crystal	space group	system	theory	remark	result
substitutional rhenium on an tantalum site in a-Ta4N	-	mean over sites	r2SCAN	a learned potential made the glass	Q_B(Re) -0.94 e; Bader volume of Re 20.6 Å³; μ(Re) 0 μ_B; d_min(Re–X), X = any neighbouring atom 2.15 Å
gaseous CNMe	-	name: methyl isocyanide	binary-encounter-Bethe (BEB) theory on G0W0 levels//ωB97X-D3(BJ)	not checked against measurements	electron-impact TICS at 12 eV 0.0255 Å²; electron-impact TICS at 15 eV 0.564 Å²; electron-impact TICS at 20 eV 1.80 Å²; electron-impact TICS at 30 eV 3.87 Å²; electron-impact TICS at 50 eV 5.73 Å²; electron-impact TICS at 70 eV 6.21 Å²
4H-SiC(0001), with one OH on each top Si atom	-	ordered monolayer of the aminosilane C16H37NSi (O-H* + R-SiMe2(NMe2) → O-SiMe2R* + HNMe2, R = dodecyl), 2.04 molecules per nm², 1 per cell	rev-vdW-DF2	this kind of calculation missed its lab check; on the hexagonally stacked one of this polytype's two terraces	height of the monolayer's topmost atom above that of the uncoated surface, excluding hydrogen atoms 8.6 Å
surface reaction CHCHO(ads) + O(ads) → CHCO(ads) + OH(ads) on Rh(100)	-	-	RPBE//rev-vdW-DF2	not checked against measurements	ΔE_r (each adsorbed species calculated separately) -0.44 eV
monoclinic hafnium dioxide	P2_1/c, no. 14	Al–Nb complex (AlHf–NbHf), charge 0, atom: Nb with 7 O at 1.93 to 2.31 Å, part of the defect	PBEsol ΔSCF on r2SCAN geometries	such values missed their lab check, which had only other elements	Nb 3d core-level binding energy shift relative to substitutional Nb on the Hf site in charge state +1 -0.43 eV
Ga vacancy near the SiO2 interface on both polar faces of Al0.25Ga0.75N	-	3.2 Å into the Al0.25Ga0.75N from interface 1, the metal face, (0001), of Al0.25Ga0.75N against SiO2, at a site bonded to 4 N	HSE06	one site in one model; this method missed its lab check	isotropic hyperfine coupling constant A_iso of the 14N nucleus with the most spin density, charge state -2 36.9 MHz
bixbyite yttrium(III) oxide	-	substitutional Ti impurity at the Y site (TiY), on the Y site with 6 O neighbours at a mean 2.28 Å, net spin 1 μB at charge 0 and 2 μB at charge -1	DD-r2SCAN + one-dimensional multiphonon theory with HSE06 coupling	other routes probably dominate; such values missed their lab check badly, and real capture can be far faster	electron-capture cross section of the 0 charge state at 300 K, direct multiphonon process 5.5e-18 cm²
magnesia (MgO)	-	substitutional Re impurity at the Mg site (ReMg), charge +3, spin 1, about D4h symmetry, nucleus: O with 6 Mg at 2.03 to 2.13 Å, 4.69 Å from the atom with the most spin, mean of 8 alike	r2SCAN on HSE06 geometries	in a test radical the isotropic part was over 25% off the all-electron value	isotropic hyperfine parameter a for ¹⁷O -0.26 MHz; anisotropic part b of the ¹⁷O hyperfine interaction (A∥ = a_iso + 2b) -0.20 MHz
rutile GeO2	P42/mnm	Al on Ge's site, net spin 1 μB at charge 0 and 0 μB at charge -1	DD-r2SCAN	the carrier changes its orbital on the way; such barriers missed their lab check, and real ones can be far lower	E_b,n (classical, CC diagram, q = 0 before capture) 1.17 eV
amorphous gallium-zinc oxide (1:5 Ga:Zn)	-	O atom (neighbours Ga at 1.84 Å (which has 4 O), Zn at 1.91 Å (3 O), Zn at 1.99 Å (4 O); 3.03 Å from the defect) at an O vacancy (charge +2; the missing O was bonded to 1 Ga and 3 Zn; nearest metals Zn at 2.3 Å, Zn at 2.4 Å, Zn at 2.5 Å, Ga at 3.1 Å and Zn at 3.4 Å)	r2SCAN ΔSCF	not checked against measurements; a learned potential made the glass; includes a lasting rearrangement of the glass; without the cell's charged background, about 0.2 eV higher per unit of positive charge	O 1s core-level shift (CLS) from the mean O binding energy in the pristine film 0.48 eV
amorphous Al2O3 with 7.2 F per nm²	-	Cl atom (bonded to Ta; Cl-Ta 2.33 Å) of intact adsorbed TaCl5, coverage 0.90 per nm²	HSE06 ΔSCF on r2SCAN+rVV10 geometries	not checked against measurements; one small patch, and a learned potential made the glass; the surface is metastable, as it has a lower form; a bond of the surface opens	E_B(Cl 2p3/2) minus mean E_B of the 5 Cl bonded to Ta in gaseous TaCl5 -1.20 eV
(101)-oriented α-cristobalite SiO2 with 4.9 single surface silanol groups per square nanometer	-	etch step (*O)3Si(CH3) + H2O(g) → (*O)2Si(CH3)(OH) + *OH (H2O breaking the Si-O back bond), 1.63 nm² cell	HSE06-D3(BJ)//r2SCAN+rVV10 with a ωB97M-V cluster correction	r2SCAN+rVV10 missed its lab check on barriers	ΔE‡ relative to the adsorbed reactants 2.27 eV
reaction Ru(C6H6)(chd)* → Ru(C6H6)* + chd* on Ru(10-15) precovered with 1.2 chd per nm²	-	1.69 nm² cell, chd: 1,3-cyclohexadiene	harmonic transition-state theory on r2SCAN+rVV10//rev-vdW-DF2	the same calculation in rev-vdW-DF2 missed its lab check on clean surfaces' barriers; DFT didn't follow the whole path; may be too fast, as any rise to the separated fragments isn't counted	log10 γ (reaction probability per gas-phase collision with the surface, no blocking by the layer, 300 °C) 0.0
S substituting for Si at the coincidence interface of tetragonal MoSi2(110) with Ru(0001)	-	one solute atom per 1.24 nm², matched at 7:19 surface cells, rotated by 4.2°, Ru strained by 1.6% and 1.3%	r2SCAN	this method missed its lab check; an idealized interface, with no sites tried inside the Ru; the conductor would break within itself first	Rice-Wang ΔW_sep per solute, solute retained on the cleaved Ru surface (< 0 embrittling) -2.14 eV; change in ideal work of separation per area, solute remaining on the Ru surface -0.28 J/m^2
gallium(III) antimonide (GaSb)	F-43m, no. 216	in compression along [111], other stresses relaxed	r2SCAN	past the first instability in r2SCAN	transverse strain along [1-10] at 16% compressive strain 4.7 %; transverse strain along [1-10] at 18% compressive strain 5.4 %; transverse strain along [1-10] at 20% compressive strain 6.4 %
elemental silver (Ag)	Fm-3m, no. 225	Pt solute substituting for Ag at the edge dislocation with Burgers vector 1/2⟨110⟩, Burgers vector 1/2⟨110⟩, line along ⟨112⟩, glide plane (111), one defect per 9.9 Å of line	PBEsol	-	distance between Pt and its closest neighboring atom at the core 2.77 Å; q_Löwdin(Pt) at the dislocation core -0.27 e; lowest-energy site to core center distance 6.4 Å; ΔV/V (Voronoi) of its most favorable site in the clean core -2.1 %
perovskite (SrTiO3)_8 containing 2 Sr-site Na and 2 Ti-site Ta	-	one quasi-random cell, stress-free, space group Cm, pseudocubic axes a ≤ b ≤ c	PBEsol on r2SCAN+rVV10 geometries	not checked against measurements	mean Born dynamical charge of sodium in the a direction 1.13 e; average Z*_bb(Na) 1.16 e; mean Born effective charge Z*_cc of Na 1.16 e; mean Born dynamical charge of strontium in the a direction 2.53 e; average Z*_bb(Sr) 2.52 e; mean Born effective charge Z*_cc of Sr 2.52 e
gaseous CoCp(CO)(NMe3)⁻	-	in loosely held pieces, anion of: carbonyl(cyclopentadienyl)(trimethylamine)cobalt	ωB97M-V//ωB97X-D3(BJ)	spin-contaminated	multiplicity of the electronic ground state 2
gas-phase ligand-exchange reaction Hf(CH3)3F + Al(CH3)3 → Hf(CH3)4 + Al(CH3)2F	-	-	collision-limit rate theory on ωB97M-V//ωB97X-D3(BJ)	not checked against measurements; no saddle was found, and the real rate may be far lower	decadic logarithm of an upper limit on the reaction rate constant in cm³ per molecule per second at 100 °C in the high-pressure limit -15.4; decadic logarithm of an upper limit on the reaction rate constant in cm³ per molecule per second at 200 °C in the high-pressure limit -14.1; decadic logarithm of an upper limit on the reaction rate constant in cm³ per molecule per second at 300 °C in the high-pressure limit -13.3; decadic logarithm of an upper limit on the reaction rate constant in cm³ per molecule per second at 400 °C in the high-pressure limit -12.7
bare CoSi2(111), ending in a Si-Co-Si trilayer	-	ordered monolayer of the thiol C8H18S (R-SH → RS* + ½ H2, R = octyl), 5.47 molecules per nm², 2 per cell	optB88-vdW on rev-vdW-DF2 geometries	not checked against measurements; noisy by about 0.05 eV	work function Φ of the uncoated substrate 5.31 eV
amorphous indium-zinc oxide (1:3 In:Zn)	-	O atom (bonded to 2 In and 2 Zn; 4.00 Å from the defect) at interstitial H (charge -1; as H on metal; nearest metals Zn at 1.6 Å, In at 1.9 Å, Zn at 2.7 Å, Zn at 3.0 Å and Zn at 3.1 Å)	r2SCAN	not checked against measurements; a learned potential made the glass; usually not the lowest form at this charge; without the cell's charged background, about 0.2 eV higher per unit of positive charge; with the core hole its sign may differ	ΔE_B(O 1s, initial state) with respect to the pristine-film O average 0.10 eV; O 1s binding energy shift in the initial-state approximation, relative to the same atom without the defect -0.20 eV
aluminium antimonide (AlSb)	-	substitutional Ta impurity at the Al site (TaAl), neutral, 2 unpaired electrons, 1e20 defects/cm³, 300 K, relaxation-time approximation	PBEsol (partly with r2SCAN force constants) + T-matrix and Boltzmann transport	the same calculation in r2SCAN missed its lab check; leaves out scattering by the defect's spin or reorientation	50% accumulation frequency of the lattice thermal conductivity 1.1 THz; phonon mean-free-path threshold below which 50% of heat conduction occurs 180 nm
titanium mononitride (TiN)	Fm-3m, no. 225	atomic Cu adsorbate on the (100)-oriented surface, unreconstructed, with the step along [010], on the vicinal (501) surface with terraces 10.5 Å wide, one Cu per 8.4 Å of step, with Cu in the terrace's middle, bonded to 1 N of the terrace and 2 Ti of the terrace	PBEsol	-	z − z(unrelaxed terrace) 1.93 Å; shortest Cu-N interatomic distance 2.00 Å
Mo–O bond-breaking reaction of the MoO3 model cluster MoO2(OH)-OMoO2OH with AcOH in water	-	3 further explicit waters, etchant at 1 mol/L, a path on which the metal first binds the new group	r2SCAN-D4/SMD//B3LYP-D4	this method missed its lab check; the change with temperature is unreliable; the metal has fewer neighbors than in many solids, so may react far more easily than its film; the metal may hold too few waters; ωB97M-V's barriers on metals are below measured ones; forms with a further bridge, which can be much lower, were left out	log10 of the per-bond transition state theory rate in s⁻¹ at 80 °C in 1 M etchant 7.7
titanium silicocarbide (Ti3SiC2)	P6_3/mmc, no. 194	vacancy-mediated Na diffusion, on Si's site, paired with a vacancy of Si	optB86b-vdW on r2SCAN geometries	not checked against measurements	vacancy–solute binding energy, positive for attraction -0.06 eV
gas-phase reaction Rh(NH2)2F4 + NH3 → Rh(NH2)3F3 + HF	-	-	PW6B95-D3(BJ)//ωB97X-D3(BJ)	the same calculation in ωB97M-V missed its lab check on activation energies	Δ‡H at 298 K (quartet path, vs. separated reactants) 23.6 kJ/mol
(110) surface of diamond covered with hydrogen except at the reaction site	-	reaction C2H4(g) → C2H4* (addition to dangling bonds; one C atom bonds to the bare site) at a bare C atom, a neighbouring C bears H, 1.07 nm² cell	transition-state theory on HSE06-D3(BJ)//r2SCAN+rVV10	r2SCAN+rVV10 missed its lab check on barriers	log10 r (r in s⁻¹ per free site), from the gas phase at 1 Torr and 700 °C -0.4; log10 r (r in s⁻¹ per free site), from the gas phase at 1 Torr and 900 °C 0.1; log10 r (r in s⁻¹ per free site), from the gas phase at 1 Torr and 1100 °C 0.5
gaseous TiH3Cp	-	-	ωB97X-D3(BJ)	-	μ 2.20 D
[Co(C10H12N2O8)(OH)]3- (solvent: water)	-	distorted octahedral, quartet, ligand bound by 2 amine N and 3 carboxyl O; ligand, in any protonation state: ethylenediaminetetraacetate	B3LYP-D4/C-PCM with no outer waters	-	shortest cobalt–carboxyl oxygen bond length 2.137 Å; maximum Co–O(carboxyl) bond distance 2.216 Å; minimum Co–N_amine distance 2.234 Å; longest bond length from Co to the ligand's amine N 2.250 Å; Co–OH bond length 1.986 Å
non-crystalline In–Ga–Zn oxide with [In]:[Ga]:[Zn] = 4:2:3	-	Zn atom (neighbours O at 1.91, 1.97, 1.99 and 2.00 Å; nearest metal Ga at 2.97 Å; 3.87 Å from the defect) at an O vacancy holding one H (charge 0; as H on metal; the missing O was bonded to 1 In, 1 Ga and 1 Zn; nearest metals Ga at 2.1 Å, Zn at 2.2 Å, In at 2.5 Å, Zn at 3.0 Å and Zn at 3.5 Å)	LAK on r2SCAN geometries	not checked against measurements; a learned potential made the glass; it may ionize in a larger cell; the isotropic part lacks core polarization; this form is never the stable one in HSE06	⁶⁷Zn Fermi contact coupling constant 15.1 MHz; smallest-magnitude principal value of the ⁶⁷Zn hyperfine tensor 13.9 MHz; intermediate-magnitude principal value of the ⁶⁷Zn hyperfine tensor 14.3 MHz; largest-magnitude principal value of the ⁶⁷Zn hyperfine tensor 17.1 MHz
In2O3 with an amorphous structure	-	O atom (bonded to 3 In; 2.69 Å from the defect) at an O vacancy with one H 2.5 Å away (charge -1; as H on metal; the missing O was bonded to 3 In; the metals nearest to the vacant site are In at 1.7 Å, In at 2.0 Å, In at 2.5 Å, In at 3.3 Å and In at 4.0 Å)	r2SCAN	such values missed their lab check; a learned potential made the glass; it may ionize in a larger cell; metals trap two of the electrons, and in HSE06 such forms are almost never as stable as charge +1	¹⁷O NMR quadrupolar coupling parameter C_Q 3.76 MHz; electric-field-gradient (EFG) asymmetry η 0.52
rutile (titania)	-	substitutional Pt impurity at the Ti site (PtTi), charge -1, spin 1/2, about D2h symmetry, nucleus: Ti with 6 O at 1.91 to 2.01 Å, 2.95 Å from the atom with the most spin, mean of 2 alike	DD-PBE0 on HSE06 geometries	hardly checked against measurements for such a metal; much of the isotropic part may be the PAW potential's error; the orbital term is left out, and may be large	isotropic HFCC of titanium-47 1.15 MHz